We ran DFT (PBEsol) on Li4SrCaNb4O14 (Amm2) and found that its E_f is -2.8 eV atom⁻¹.